Calculated properties

ordered Rb$_{2}$Te$_{0.5}$S$_{0.5}$ (P4/mmm, tetragonal) by r2SCAN with spin–orbit coupling -> energy separation of the spin-split valence bands 0.00 meV, spin-splitting parameter α of the valence band 0.00 eV Å, spin-splitting energy ΔE (CB) 0.00 meV, SOC-induced spin-splitting parameter α (conduction band) 0.00 eV Å
C22H27Cl2NPb (C2) by r2SCAN with spin–orbit coupling -> energy separation of the spin-split valence bands 46 meV, spin-splitting parameter α of the valence band 0.18 eV Å, spin-splitting energy ΔE (CB) 11 meV, SOC-induced spin-splitting parameter α (conduction band) 0.13 eV Å
RbBiOsO$_{6}$ (P312, trigonal) by r2SCAN with spin–orbit coupling -> energy separation of the spin-split valence bands 17 meV, spin-splitting energy ΔE (CB) 200 meV
K$_{2}$UO$_{2}$(C$_{2}$O$_{4}$)(SO$_{4}$)·3H$_{2}$O (P$\bar{1}$, triclinic) by r2SCAN with spin–orbit coupling -> energy separation of the spin-split valence bands 0.00 meV, spin-splitting parameter α of the valence band 0.00 eV Å, spin-splitting energy ΔE (CB) 0.00 meV, SOC-induced spin-splitting parameter α (conduction band) 0.00 eV Å